Calculated properties

crystal; system; functional; remark; NQCC C_Q for ¹⁷O [MHz]
amorphous InGaZnO4; "O atom (bonded to 1 In and 2 Ga; 3.41 Å from the defect) at an O vacancy holding one H (charge +1; as H on metal; the missing O was bonded to 1 In and 2 Zn; nearest metals Zn at 2.0 Å, In at 2.1 Å, Zn at 2.3 Å, Ga at 2.8 Å and Ga at 3.0 Å)"; HSE06 on r²SCAN geometries; "such values missed their lab check; a learned potential made the glass"; 5.73